LiFe3PdAl5 in R3m
functional: DFT (PBEsol)
volume per atom: 12.4 Å3/atom

trigonal ordered NiHf0.5Zr0.5S3 in P-3m1, no. 164
functional: r2SCAN+rVV10
volume per atom: 18.9 Å3/atom

FeB-type TiSi in Pnma
functional: DFT (r2SCAN)
volume per atom: 14.7 Å3/atom

triclinic FeMnSi5 in P-1, no. 2
functional: DFT (r2SCAN)
volume per atom: 13.1 Å3/atom

monoclinic In5Se6 in C2/m, no. 12
functional: r2SCAN+rVV10
volume per atom: 25.1 Å3/atom

orthorhombic GaCu2O4 in Imma, no. 74
functional: r2SCAN+U+rVV10
volume per atom: 10.1 Å3/atom

MgHfZn2 in P3
functional: DFT (r2SCAN)
volume per atom: 17.5 Å3/atom

orthorhombic ReMgN3 in Ama2, no. 40
functional: DFT (r2SCAN)
volume per atom: 19.4 Å3/atom

trigonal VAuSe3 in P-3m1, no. 164
functional: r2SCAN+rVV10
volume per atom: 21.1 Å3/atom

triclinic BiYSr2Se5 in P-1, no. 2
functional: DFT (r2SCAN)
volume per atom: 31.5 Å3/atom

Mn4Ni3CuAs4 in P-43m
functional: DFT (r2SCAN)
volume per atom: 15.1 Å3/atom

triclinic NbOF in P-1, no. 2
functional: DFT (r2SCAN)
volume per atom: 15.0 Å3/atom